A Be atom occupying a Ga lattice site neighboring a Mn atom occupying a Ga lattice site in wurtzite gallium nitride [P6$_3$mc] (charge -1, spin 2, about Cs symmetry, nucleus: Ga with 4 N at 1.95 to 1.96 Å, 3.18 Å from the atom with the most spin) was studied in DD-PBE0 on HSE06 geometries, where its ⁶⁹Ga nuclear quadrupole coupling eQV_zz/h equals 2.98 MHz and its N↑ − N↓ in the atom's Voronoi cell equals 0.002 electrons.